PBEsol gives Ag3Pd (space group Pm-3m) a V/N of 16 Å³ per atom.